PBEsol run on TaGa3 (1 0 0) in #139, slab thickness = 3.8 Å finished: specific surface energy = 1.8 J m⁻²
MACE-MPA-0+D3(BJ) (machine-learned potential) run on In3Al3Sb2P2As2 in #8 finished: average volume per atom = 26 Å³/atom